DFT results

At the EAM (force field) level, Al5 Pt2 Ti1 in P2/m shows a min. optical phonon freq. at Γ (imag. as negative) of 73.07 1/cm.
Experimentally, unstrained Cs2UO2Cl4 (C2/m) has a refractive index of 1.687 (at 589 nm, greatest principal value). According to DFT (r2SCAN), Cs2UO2Cl4 in C2/m (+1.5% biaxial strain in the (010) plane) has a min. optical phonon freq. at Γ (imag. as negative) of 33.00 1/cm, a one-third of the trace of the high-frequency dielectric tensor of 2.729 and a polarization-averaged long-wavelength refractive index of 1.652.
At the MACE-MPA-0 (machine-learned potential) level, Mg1 Pb3 Sn1 Te5 in R3m shows a min. optical phonon freq. at Γ (imag. as negative) of 29.03 1/cm.
At the SevenNet-l3i5 (machine-learned potential) level, Ga2 Ir1 Ni3 Re2 in P4̄m2 (remark: doubtful: it relaxed to a cell whose proportions differ from the given one's by over 8%) shows a min. optical phonon freq. at Γ (imag. as negative) of 60.22 1/cm.
According to DFT-PBEsol, Ag1 In1 Sn1 in F4̄3m has a min. optical phonon freq. at Γ (imag. as negative) of 103.2 1/cm.
According to CHGNet 0.3.0 (machine-learned potential), O6 V1 Y3 in R3 has a min. optical phonon freq. at Γ (imag. as negative) of 124.0 1/cm.
At the SevenNet-l3i5 (machine-learned potential) level, Hf2 Rh2 Zn1 in Immm shows a min. optical phonon freq. at Γ (imag. as negative) of 67.15 1/cm.
According to PET-OMat-S (machine-learned potential), Fe6 Ge1 In1 in P4/mmm has a min. optical phonon freq. at Γ (imag. as negative) of 108.0 1/cm.
According to PET-OMAD-S (machine-learned potential), Mg2 Pb2 Se5 Sn1 in I4/mmm has a min. optical phonon freq. at Γ (imag. as negative) of 18.39 1/cm.
According to SevenNet-0 (machine-learned potential), Co1 Fe7 in R3̄m has a min. optical phonon freq. at Γ (imag. as negative) of 107.7 1/cm.
According to DFT (r2SCAN), Mo3IrN in Pm-3m has a min. optical phonon freq. at Γ (imag. as negative) of -105.6 1/cm.
At the EAM (force field) level, Ti4FeCo3 in P4/mmm shows a min. optical phonon freq. at Γ (imag. as negative) of 99.89 1/cm.
According to hybrid DFT (HSE06), Fe1 Ga3 Ir2 in P4/mmm has a min. optical phonon freq. at Γ (imag. as negative) of 67.18 1/cm.
According to DFT-PBEsol, CaAl2ZrO6 in R32 has a min. optical phonon freq. at Γ (imag. as negative) of -197.0 1/cm.
At the DFT (r2SCAN) level, Bi2 O6 U1 in P3̄m1 (+0.5% equibiaxial strain in (0001)) shows a min. optical phonon freq. at Γ (imag. as negative) of 62.29 1/cm, a one-third of the trace of the high-frequency dielectric tensor of 7.027, a polarization-averaged long-wavelength refractive index of 2.651 and a refractive index difference ne − no of -0.044.
According to MACE-MPA-0 (machine-learned potential), Cu1 Ga8 Mn1 Rh6 in I4/mmm has a min. optical phonon freq. at Γ (imag. as negative) of 58.09 1/cm.
When C6 N6 Pt1 Rb2 (phase not stated) is measured, the refractive index is 1.478 (single crystal, least principal value). According to DFT-PBEsol, C6 N6 Pt1 Rb2 in P3̄1m has a min. optical phonon freq. at Γ (imag. as negative) of 26.83 1/cm, a one-third of the trace of the high-frequency dielectric tensor of 2.239, a polarization-averaged long-wavelength refractive index of 1.496 and a refractive index difference ne − no of 0.017.
According to PET-OMat-S (machine-learned potential), Ni1 Pt2 Y1 in P4/mmm has a min. optical phonon freq. at Γ (imag. as negative) of 105.7 1/cm.
According to PET-MAD-S 1.6 (machine-learned potential), Be1 Mg1 Pb4 S6 in Cm has a min. optical phonon freq. at Γ (imag. as negative) of 39.66 1/cm.
At the DFT-PBEsol level, Ba1 Ge1 Hg1 in P6₃/mmc shows a min. optical phonon freq. at Γ (imag. as negative) of -33.34 1/cm.
According to PET-OMat-S (machine-learned potential), Co3 Cu1 Ta1 Ti1 in R3m has a min. optical phonon freq. at Γ (imag. as negative) of -45.42 1/cm.
At the PET-OMat-S (machine-learned potential) level, SrAuNi4 in P-6m2 shows a min. optical phonon freq. at Γ (imag. as negative) of 71.00 1/cm.
At the PET-OMAD-S (machine-learned potential) level, Ag2 S4 Sn1 Zn1 in I222 (remark: doubtful: it relaxed to a cell whose proportions differ from the given one's by over 8%) shows a min. optical phonon freq. at Γ (imag. as negative) of 11.30 1/cm.
At the PET-OMat-S (machine-learned potential) level, Cd1 Fe6 Ta1 in P4/mmm shows a min. optical phonon freq. at Γ (imag. as negative) of 91.16 1/cm.